RaGe4O9 in Pna2_1, No. 33 by HSE06 → calculated min. direct gap 4.96 eV, calculated band gap with SOC 4.91 eV
LiSr2Mg2GaN4 in P2_1/m, No. 11 by HSE06 → calculated min. direct gap 2.99 eV, calculated band gap with SOC 2.97 eV
LiNiAlBr6 in C2, No. 5 by HSE06 → calculated min. direct gap 4.03 eV, calculated band gap with SOC 3.69 eV
Cs2LiAlAs2 in P-4m2, No. 115 by HSE06 → calculated min. direct gap 1.15 eV
Ac4CdP4Te in P3m1, No. 156 by r2SCAN → calculated min. direct gap 0.77 eV
full-Heusler Fe2NbAl in Fm-3m, No. 225 by HSE06 → calculated min. direct gap 1.18 eV, calculated band gap with SOC 1.12 eV
SrGa2O4 in P21/c by HSE06 → calculated min. direct gap 4.92 eV, calculated band gap with SOC 4.92 eV, calculated density 4.77 g/cm3, decomposition energy (negative if stable) -12 meV per atom; vs expt.: SrGa2O4 (phase not stated): optical gap 4.7 eV (optical absorption)
AgB3O5 in P2_12_12_1, No. 19 by HSE06 → calculated min. direct gap 4.96 eV, calculated band gap with SOC 4.87 eV, calculated density 3.43 g/cm3, decomposition energy (negative if stable) 11 meV per atom
Li2ZnPtTi2O8 in P2_12_12_1, No. 19 by HSE06 → calculated min. direct gap 4.03 eV
HgSn6As2 in Fd-3m, No. 227 by HSE06 → calculated min. direct gap 1.05 eV, calculated band gap with SOC 0.88 eV
orthorhombic palladium diselenide in Pbca, No. 61 by HSE06 → calculated min. direct gap 1.24 eV
Al4Sb2Te2Se in Cc, No. 9 by HSE06 → calculated min. direct gap 2.29 eV, calculated band gap with SOC 2.09 eV